crystal & symmetry & case & theory & result \\
\hline
Sc$_{2}$PCl$_{3}$ & P4/mmm & +3% uniaxial strain along [110] & PET-MAD-S 1.6 (machine-learned potential) & V/N 23.3 Å^3/atom \\
ordered Ge$_{0.5}$Si$_{0.5}$O$_{2}$ & Cmmm & - & GW (G0W0@LDA) & theoretical E$_{g}$ 5.50 eV \\